* trigonal Bi3TeSe2 [P-3m1, no. 164]: GFN1-xTB (tight binding) C44 31.29 GPa
* hexagonal ordered MoSe1.5Te0.5 [P-6m2, no. 187], ordering with P3m1 symmetry, 15% of pairs unlike: r2SCAN+D3(BJ) volume 21.6 Å³ per atom